DFT results

Within r²SCAN, orthorhombic TaTiNb5Pd (Immm) is found to have an average volume per atom of 17.3 Å³ per atom.

Within GGA-PBEsol, VO2 (Pbcn) is found to have an average DOS within approximately ±0.4 eV of the Fermi level of 0.490 states/eV per atom and a DOS spin polarization near EF of 86.52 %.

Within r²SCAN, double perovskite LiLa2NbO6 (uniaxial [001] strain of -0.5%) (remark: doubtful) is found to have a direction-averaged hole mass mh (harmonic mean) of 2.411 m₀.

orthorhombic SrCaGeO4 (Cmcm) was studied in mBJ (remark: doubtful), where its direction-averaged hole mass mh (harmonic mean) equals 1.657 m₀.

Within r²SCAN, KNaSrCaI6 (R3) (+2% uniaxial strain along [11-20]) is found to have an energy relative to the unstrained structure of 0.669 meV/atom and a uniaxial stress (tension positive) of 0.276 GPa.

Within GLLB-SC, trigonal Ti2Sn3S6Se4 (P3m1) is found to have a calculated min. direct gap of 0.771 eV.

tetragonal barium magnesium tungstate (Ba2MgWO6) (P4/mmm) (P4/mmm ordering, 33% unlike pairs) was studied in LDA (remark: doubtful: it includes the strain energy of another functional's geometry), where its relative energy vs. Fm-3m ordering equals 200.0 meV/atom.

orthorhombic NbWPtCu (Pmm2) (pressure: 8 GPa) was studied in r2SCAN+D3(BJ)-ATM, where its average volume per atom equals 14.5 Å³ per atom.

Within SevenNet-l3i5 (machine-learned potential), rhombohedral Co4Mn3 (R-3m) is found to have an elastic constant C44 of 74.64 GPa, a Poisson's ratio (Voigt–Reuss–Hill average) of 0.364, a polycrystalline longitudinal sound velocity of 7.018 km/s, an isotropic aggregate VS of 3.240 km/s and a Debye characteristic temperature from elastic data of 495.9 K.

tetragonal TaIr3Al2 (P4/mmm) was studied in LDA (remark: doubtful: it includes the strain energy of another functional's geometry), where its formation energy equals -0.89 eV per atom.

Within GGA-PBEsol, orthorhombic Ti2Ag (Cmmm) is found to have a density ρ of 6.851 g/cm³, a nearest-neighbor distance averaged over all atoms of 2.811 Å, an a-axis length of 3.970 Å, a b lattice parameter of 12.03 Å and a c of 4.135 Å.

Within MACE-MPA-0 (machine-learned potential), hexagonal SrNiCuSi (P63mc) is found to have a polycrystalline shear modulus in the Voigt-Reuss-Hill approximation of 32.43 GPa, an aggregate Young's modulus Y (VRH) of 83.30 GPa, an elastic constant C11 of 168.1 GPa, an elastic constant C12 of 62.99 GPa, an elastic constant C13 of 17.50 GPa and an elastic constant C33 of 91.03 GPa.

ScAuIn (P-62m) was studied in GGA-PBEsol, where its average volume per atom equals 19.9 Å³ per atom.

Within GGA-PBEsol, Tl3SeO4F (I4/mcm) is found to have a direction-averaged hole mass mh (harmonic mean) of 0.845 m₀.

Within GGA-PBEsol, hexagonal SrLa2Cu3Ag3 (P-62m) (uniaxial [11-20] strain of +1.6%) is found to have a calculated bandgap of 0.00 eV.

tetragonal Co4Cu5 (I4/mmm) was studied in MACE-MPA-0 (machine-learned potential) (remark: without LO-TO splitting), where its highest optical phonon frequency at Γ equals 216 cm⁻¹.